Computed values

- Pd3 Pt3 Rh1 (10-11) in R-3, rhombohedral, thickness t = 11.4 Å: r2SCAN calculated E_gap 0.0 eV
- Ga1 Mn1 Pd2 (1 0 0) in I4/mmm, tetragonal, thickness t = 4.0 Å: PBEsol E_surf 1.6 J/m2
- Pt5NiCu6 in Immm: r2SCAN (remark: doubtful: a missing or small moment may come from starting with too little spin, or none) density of electronic states g(E) within roughly 0.4 eV on either side of the Fermi level 1.062 states/eV per atom
- Fe4 Mn3 (1 1 0) in C2/m, monoclinic, thickness t = 3.8 Å: HSE06 net spin moment 3.4 μB per atom
- Hf5 Te4 in I4/m, tetragonal: N12 (remark: doubtful: it includes the strain energy of another functional's geometry) E_f -0.7 eV atom⁻¹
- Sr2CaWN4 in Pmn21, Nb substituting for W, 1 in 4: MACE-MPA-0 (machine-learned potential) energy of substitution 0.2 eV
- O4 S3 Y4 in Amm2, orthorhombic, substitutional fluorine impurity at the oxygen site (site 2 of 3), 1 out of 12: r2SCAN (remark: doubtful) M_tot per cell 1 μ_B, maximum site-projected spin moment 0.173 μ_B
- Rh2Ga2Ge in P-3m1: MACE-MPA-0 (machine-learned potential) elastic modulus C44 49.62 GPa, Poisson's ratio νH in the Hill approximation 0.349, longitudinal sound velocity vl (polycrystalline) 4.875 km/s, S-wave velocity of the polycrystalline material 2.348 km/s, Debye characteristic temperature from elastic data 311.4 K
- B2 N1 P1 (1 1 0) in Pmc21, orthorhombic, thickness t = 10.0 Å: SCAN ionization potential 5.4 eV
- Cr1 Mg6 Ni1 O8 in P4/mmm, tetragonal, neutral magnesium vacancy (site 2 of 3), 32-atom host supercell, chemical potentials taken from the elemental phases: r2SCAN (remark: doubtful) formation energy 2.5 eV
- As2 Ga3 In1 P2 in R3m, rhombohedral, neutral gallium antisite on the phosphorus site (site 3 of 4), 48-atom host supercell, chemical potentials taken from the elemental phases: PBEsol (remark: doubtful: it relaxed to a cell whose proportions differ from the given one's by over 8%) formation energy 2.2 eV
- U2Co3Si in P63/mmc: optPBE-vdW density of electronic states g(E) within roughly 0.4 eV on either side of the Fermi level 1.567 states/eV per atom, spin polarisation of the electronic states near the Fermi level 6.28 %, maximum site-projected spin moment 0.267 μ_B
- H4 Li4 O1 S3 in Pm, monoclinic: r2SCAN E_f -1.1 eV atom⁻¹
- Au1 Ti2 V1 in Ama2, orthorhombic: HSE06 calculated E_gap 0.0 eV
- Ir2 La5 (0 0 1) in C2/c, monoclinic, thickness t = 3.6 Å: r2SCAN electron work function 2.5 eV
- F4 H2 K3 Sc1 in C2/m, monoclinic: HSE06 cell volume per atom 18 Å³ per atom